Calculated properties

According to PET-MAD-S 1.6 (machine-learned potential), CuGaPt<sub>2</sub> in Cmmm, no. 65 (remark: without LO-TO splitting) has a highest optical phonon frequency at Γ of 224 cm-1.